First-principles data

| compound | symmetry | method | calculated least direct gap [eV] | calculated band gap with spin-orbit coupling [eV] |
|---|---|---|---|---|
| MgCdO2 | Pmmn | hybrid DFT (HSE06) | 3.17 | 2.55 |